First-principles data

When the VTiAs(100) surface (space group P4/nmm, tetragonal) (t_film = 5.3 Å) is calculated with r2SCAN, the surface energy σ is 2.12 J m-2.
We ran r2SCAN on a neutral Ba-on-In antisite in In4Ba9N (space group P-1, triclinic) (28-atom supercell) and found that its average outward displacement of the defect's nearest neighbors is 0.285 Å and its maximum host-atom displacement Δr_max is 1.479 Å.
We ran r2SCAN+D3(BJ) on MoWSnS6 (space group Cm, monoclinic) and found that its calculated band-gap energy is 0.53 eV.
When AgCoY2 (space group P4/mmm, tetragonal) is calculated with MACE-MPA-0 (machine-learned potential), the E_form is -0.24 eV/atom.